{"formula": "C₁₄H₁₆", "sg": "#2", "xc": "HSE06", "theoretical smallest direct gap [eV]": 5.44, "theoretical electronic band gap Eg with SOC included [eV]": 5.38}
{"formula": "PrPt", "sg": "#63", "xc": "r²SCAN", "intraband plasma frequency [eV]": 5.22, "RMS Fermi velocity [×10⁵ m/s]": 6.38, "product of resistivity and mean free path [×10⁻¹⁶ Ω m²]": 11.9, "min. plasma freq. [eV]": 4.10, "ħω_p (max) [eV]": 6.02, "figure of merit ρλ along the optimal transport axis [×10⁻¹⁶ Ω m²]": 9.06}
{"formula": "orthorhombic bismuth selenide", "xc": "r²SCAN+rVV10", "hole density-of-states effective mass [m0]": 2.8, "VB effective density of states at 300 K [per cm³]": 1.2e+20, "energy separation ΔE to the next valence band [eV]": 0.00}
{"formula": "AcCoN₃", "sg": "#12", "xc": "r²SCAN", "mean Bader effective charge QB of Co [e]": 0.50, "mean Bader effective charge QB of Ac [e]": 2.06, "mean Bader effective charge QB of N [e]": -0.85}
{"formula": "Rh₃PtGa₂", "sg": "#26", "xc": "r²SCAN", "average Bader volume of Rh [Å3]": 15.4, "average Bader volume of Pt [Å3]": 17.1, "average Bader volume of Ga [Å3]": 10.4}
{"formula": "germanium telluride (GeTe)", "sg": "#63", "xc": "r²SCAN+rVV10 shifted to the HSE06 gap", "a-axis refractive index at 589 nm": 2.52, "nb(589 nm)": 4.58, "RI at 589 nm (along c)": 2.43, "measured": "GeTe (R3m): refractive index = 6 (polycrystal, 298 K, zero-frequency limit, electronic part only); GeTe (distorted rock-salt, R3m): refractive index = 6 (electronic part, low-frequency (long-wavelength) limit)"}
{"formula": "CuInGaO₄", "sg": "#160", "xc": "r²SCAN", "copper site moment [μB]": 0.69}
{"formula": "gadolinium dodecaboride (GdB₁₂)", "sg": "#225", "xc": "r²SCAN", "V/N [Å³ per atom]": 8.1}
{"formula": "EuYbI4", "sg": "P2/m", "xc": "r²SCAN+rVV10", "I 5p PDOS per atom integrated over occupied states": 5.2, "VBM-referenced center of mass of the occupied I 5p partial DOS [eV]": -4.30}
{"formula": "TlNbOCl4", "sg": "C2", "xc": "r²SCAN+rVV10", "O 2p PDOS per atom integrated over occupied states": 4.7, "VBM-referenced center of mass of the occupied O 2p partial DOS [eV]": -3.29, "Cl 3p PDOS per atom integrated over occupied states": 5.3, "VBM-referenced center of mass of the occupied Cl 3p partial DOS [eV]": -2.02}
{"formula": "Cs₄Zn₂PbGe", "sg": "#38", "xc": "r²SCAN", "electric field gradient Vzz at Zn [×10²¹ V/m²]": -12.7, "EFG asymmetry parameter η at the Zn site": 0.38, "Zn NQCC (absolute value) [MHz]": 37.4, "frequency of the uppermost Zn NQR line [MHz]": 10.9, "electric field gradient Vzz at Pb [×10²¹ V/m²]": -6.82, "EFG asymmetry parameter η at the Pb site": 0.18}
{"formula": "SrCoSeO₆", "sg": "#5", "xc": "r²SCAN+U shifted to the HSE06 gap", "n(0)": 2.13, "high-frequency dielectric constant": 4.53, "refractive index at a wavelength of 589 nm": 2.25, "zero-frequency electronic birefringence Δn(0)": 0.236, "Δn at 589 nm": 0.314, "Abbe number (νd)": 11}
{"formula": "Mn6O7F5", "sg": "P1", "xc": "r²SCAN+U", "energy above the convex hull [meV per atom]": 54, "density ρ [g/cm3]": 4.68}
{"formula": "YCuTe₂", "sg": "#156", "xc": "r²SCAN+rVV10", "B/G ratio": 2.14, "longitudinal speed of sound [km/s]": 3.90, "shear wave velocity [km/s]": 2.09, "mean sound speed [km/s]": 2.34, "Debye temp. [K]": 230, "minimum lattice thermal conductivity [W m⁻¹ K⁻¹]": 0.49}
{"formula": "yttrium monoxide (YO)", "sg": "#166", "xc": "r²SCAN", "interband ε2 at 3 eV": 2.7, "interband ε2 at 5 eV": 1.8}
{"formula": "C₁₆H₁₇NO₆", "sg": "#2", "xc": "r²SCAN+rVV10", "V/N [Å³ per atom]": 9.1}
{"formula": "Ba₂PdP₂", "sg": "#12", "xc": "r²SCAN+rVV10", "mean imaginary dielectric constant ε₂ due to interband transitions at wavelengths of 800 to 2500 nm": 11}
{"formula": "La₆CN₂F₃", "sg": "#12", "xc": "r²SCAN", "colour parameter L*": 64, "redness (a*)": 12, "CIELAB yellow-blue coordinate b*": 29, "chroma C*": 31}
{"formula": "EuHgGeSe4", "sg": "Ama2", "xc": "r²SCAN+rVV10", "mean Bader effective charge QB of Eu [e]": 1.53, "mean Bader effective charge QB of Hg [e]": 0.44, "mean Bader effective charge QB of Ge [e]": 1.02, "mean Bader effective charge QB of Se [e]": -0.75}
{"formula": "Pd₄CuIn", "sg": "#12", "xc": "r²SCAN", "V/N [Å³ per atom]": 15.2}
{"formula": "Ca₂NiAu₃Al₄", "sg": "#115", "xc": "r²SCAN", "average Bader volume of Ca [Å3]": 14.0, "average Bader volume of Ni [Å3]": 21.4, "average Bader volume of Au [Å3]": 35.1, "average Bader volume of Al [Å3]": 9.5}
{"formula": "BaLa₂Ag₃", "sg": "#123", "xc": "r²SCAN", "spectral reflectance R(λ) at 450 nm [%]": 41, "spectral reflectance R(λ) at 550 nm [%]": 49, "spectral reflectance R(λ) at 633 nm [%]": 46, "spectral reflectance R(λ) at 650 nm [%]": 45}
{"formula": "C₁₀H₅F₄MnO₂", "sg": "#2", "xc": "r²SCAN+rVV10", "linear pressure coefficient of Eg [meV/GPa]": 0.7, "theoretical band-gap deformation potential dE_g/d ln V [eV]": -0.01, "theoretical logarithmic volume derivative of the minimum direct bandgap [eV]": -0.04, "bulk modulus under hydrostatic loading [GPa]": 12.5}
{"formula": "AgCd₂(PO₄)₂", "sg": "#2", "xc": "r²SCAN", "O 2p PDOS per atom integrated over occupied states": 5.1, "VBM-referenced center of mass of the occupied O 2p partial DOS [eV]": -3.51}